First-principles data

crystal & space group & case & method & remark & theoretical energy gap [eV] & experiment \\
\hline
C₆H₃I₂NO₃ & P1̄ & - & DFT-PBEsol & - & 1.67 & - \\
InRh₇ & Fm3̄m & - & hybrid DFT (HSE06) & - & 0.00 & - \\
Zr6CN4O & C2 & -1.5% biaxial strain in the (001) plane & hybrid DFT (HSE06) & - & 0.00 & - \\
HgSeSnTe & P6₃mc & at a pressure of 1.5 GPa & r2SCAN+rVV10 & - & 0.17 & - \\
HfS₄Ti & P3̄m1 & - & rev-vdW-DF2 & doubtful: the gap is so narrow that the bands may be crossed or inverted & 0.13 & - \\
MgPd₂Pt & P4/mmm & - & DFT (r2SCAN) & - & 0.00 & - \\
HfLu₂O₆Sr & R3̄ & (0001)-plane biaxial strain: +2%, cell clamped out of plane & DFT (r2SCAN) & - & 4.26 & - \\
lithium orthoantimonate (Li₃SbO₄) & P4̄3n & - & hybrid DFT (HSE06) & - & 4.18 & - \\
BaK₂MnO₈V₂ & P3̄m1 & - & hybrid DFT (HSE06) & - & 3.86 & - \\
Mg2ZnGe2O7 & P-421m & - & MS2 & - & 2.60 & - \\
FeGaMn₆O₂ & Fm3̄m & - & DFT-PBEsol & - & 0.00 & - \\
FeZn₃Zr₂ & P6₃/mmc & - & DFT (r2SCAN) & - & 0.00 & - \\
Be₃CdHg₃S₇ & R3m & +0.5% [0001] uniaxial strain & DFT (r2SCAN) & - & 0.57 & - \\
Al₃F₄S₄Sc & P3m1 & - & HSEsol & - & 4.56 & - \\
CSiSn₂ & R3m & - & hybrid DFT (HSE06) & - & 0.00 & - \\
Ce₂CuMg₄Pt & Amm2 & under +1.12% shear between [100] and [010] & DFT-PBEsol & - & 0.00 & - \\
aluminium phosphate (AlPO₄) & P6₂22 & - & GW (G₀W₀@HSE06) & - & 9.35 & AlPO4 (phase not stated): optical gap = 8.1 eV \\
FOP & P2₁ & - & GW (G₀W₀@HSE06) & - & 7.37 & - \\
Ga₄Mn₂Sc & I4/mmm & - & rev-vdW-DF2 & - & 0.00 & - \\
HP-bismuth(III) oxide & - & - & HSEsol & - & 2.52 & Bi2O3 (α, monoclinic, P21/c): band gap = 2.8 eV \\
Al₂Sc & P6/mmm & - & TM & - & 0.00 & Al2Sc (C15 (Cu2Mg type), Fd-3m): band gap = 0 eV (a metal, no gap) \\
AsBa₂Br & R3̄m & - & DFT (r2SCAN) & - & 1.45 & - \\
Hg3Zn3Se4Te2 & P3m1 & +1% biaxial strain in the (0001) plane & B3LYP & doubtful: the k-mesh, or the interpolation on it, may be too coarse & 0.35 & - \\
CdMg₂S₂Te & Cmc2₁ & - & hybrid DFT (HSE06) & - & 3.10 & - \\